With r²SCAN, we obtain for HfTaRh2 (P-1) (remark: doubtful: the cell and its end members may not have kept one structure) an energy of mixing ΔE_mix (reference states: TaRh and HfRh, both in space group P21/m) of 25.27 meV atom⁻¹. Calculations on Rh4TaHf3 (No. 8) with optB88-vdW (remark: doubtful: it includes the strain energy of another functional's geometry) yield an energy of mixing ΔE_mix (reference states: TaRh and HfRh, both in space group P21/m) of 15.01 meV atom⁻¹.